DFT (r2SCAN) predicts that a substitutional Hg impurity at the Ga site (Hg_Ga) (site 1 of 3) in Zr3Ga5 (Cmcm) (1 in 20) has a ΔE_sub of 1.06 eV.

LAK gives Sr2SnS3 (C2/c) a 50th-percentile optical transition energy of 5.069 eV.

r²SCAN+D3(BJ)-ATM gives a substitutional Ru impurity at the Hf site (Ru_Hf) (15-fold site) in Hf3AlN (Cmcm) (1 in 18) a ΔE_sub of 1.57 eV.

DFT (LDA) predicts that Sr2PtNSb (P4/mmm) has a N(E) within ~0.4 eV of E_F of 0.310 states/eV per atom.